Calculated properties

Within r²SCAN+D3(BJ), a neutral Se vacancy (site 6 of 8) in Hf2ZrTiSe8 (space group P1) (24-atom cell, from the pure elements) is found to have a formation energy E_f of 3.22 eV. As_{Ga}^{0} (next to 2 N) in As4B5Ga3N4 (space group Cm, No. 8) (supercell size: 32 atoms, reference: pure elements) was studied in rMS-RPBEl (remark: doubtful: it includes the strain energy of another functional's geometry), where its formation energy E_f equals 1.61 eV.